the aqueous cleavage of the Al-O bond of Al(OH)2(H2O)-OSi(OH)3 (a cluster model of a silicate of Al) by NH2OH (by its O), 3 further explicit waters, etchant at 1 mol/L, a path on which the metal first binds the new group by r2SCAN-D4/SMD//B3LYP-D4 (remark: this method missed its lab check; the metal has fewer neighbors than in many solids, so may react far more easily than its film; the metal may hold too few waters; ωB97M-V's barriers on metals are below measured ones; forms with a further bridge, which can be much lower, were left out) -> Gibbs energy barrier at 25 °C (largest rise from the reactants or any minimum reached first) 45.7 kJ/mol, log10 of the Eyring rate per bond in s⁻¹ (25 °C, 1 mol/L of etchant) 4.8